DFT results

[WC] B19 WIr (space group Pmma), -0.75% biaxial strain in the (100) plane: DOS within ~0.2 eV of E_F = 0.602 states/eV per atom, average Fermi velocity = 5.974 10⁵ m/s
[rev-vdW-DF2] VPd (space group Pmma): enthalpy of formation = -0.19 eV/atom